Computed values

Ta3W3Mo2 [Immm], +1.2% uniaxial strain along [001] | HISS | density of states within about 0.2 eV of the Fermi energy: 0.459 states/eV per atom | strain energy per atom: 2.264 meV atom⁻¹ | uniaxial stress (tension positive): 3.521 GPa
γ-MoC | DFT-r2SCAN | density of states within about 0.2 eV of the Fermi energy: 0.197 states/eV per atom | average v_F: 5.816 10⁵ m/s | polycrystalline shear modulus in the Voigt-Reuss-Hill approximation: 249.5 GPa | Hill-averaged Young's modulus: 609.0 GPa | elastic stiffness coefficient c11: 639.9 GPa | elastic stiffness coefficient c12: 226.2 GPa
Cd3 In1 La2 Pt4 [P-4m2, no. 115] | TASK (remark: doubtful) | density of states within about 0.2 eV of the Fermi energy: 0.455 states/eV per atom
Co1 Ge2 Ni1 Pt2 [P-4m2, no. 115] | DFT-PBEsol | density of states within about 0.2 eV of the Fermi energy: 0.449 states/eV per atom
Co1 Pt4 [I4/mmm, no. 139], -1.6% biaxial strain in the (001) plane | DFT-PBEsol | density of states within about 0.2 eV of the Fermi energy: 1.297 states/eV per atom | degree of spin polarisation around E_F: -9.27 % | maximum local spin moment: 1.913 Bohr magnetons | atomic orbital magnetic moment (most magnetic element): 0.064 Bohr magnetons | mean in-plane stress σ_∥ (positive = tensile): -6.463 GPa
Mo3Co3Pt [R3m], at 8 GPa | DFT-PBEsol | density of states within about 0.2 eV of the Fermi energy: 1.144 states/eV per atom | degree of spin polarisation around E_F: -9.59 % | maximum local spin moment: 1.004 Bohr magnetons
Cd1 Ge1 Mg2 S4 [Cm, no. 8] | vdW-DF-C09 (remark: doubtful) | density of states within about 0.2 eV of the Fermi energy: 0.022 states/eV per atom
C1 N4 Ta5 [R-3m, no. 166] | DFT-HSE06 | density of states within about 0.2 eV of the Fermi energy: 0.318 states/eV per atom